DFT results

When the loss of I⁻ from ZrClI on gas-phase electron attachment to leave neutral ZrCl is calculated with r2SCAN-D4//ωB97X-D3(BJ) (remark: not checked against measurements; a ground state's spin is unsure), the thermochemical threshold at 0 K is 0.82 eV.
We ran LAK on a stack of monoclinic HfO2(001) between Ti3AlC(001) electrodes (remark: one small model of the interface) and found that its ΔN$_{Bader}$/A of the electrode (positive for electrons gained) is -2.55 per nm².